First-principles data

Task: estimate the PET-MAD-S 1.6+D3(BJ) (machine-learned potential) result for CsRbSbF5 (space group Amm2).
Answer: cell volume per atom 19.6 Å^3/atom

Q: What does DFT (r2SCAN) give for intermetallic BaScHg2Al2 (space group P-3m1, trigonal)?
A: The cell volume per atom is 25.1 Å^3/atom.

Task: estimate the vdW-DF-cx result for Ti3Zr3Ge2P (space group P-62m, hexagonal).
Answer: cell volume per atom 17.2 Å^3/atom

Q: What does DFT (r2SCAN) give for half-Heusler LiZnAs (space group F-43m)?
A: The cell volume per atom is 17.2 Å^3/atom.